DFT results

Task: estimate the PBEsol result for NiCuAl$_{2}$ in P4/mmm, #123.
Answer: elastic constant C13 130.8 GPa, elastic constant C33 183.0 GPa, elastic constant C44 117.5 GPa, Poisson's ratio (Hill average) 0.299, longitudinal speed of sound in a polycrystal 6.416 km/s and transverse speed of sound in a polycrystal 3.436 km/s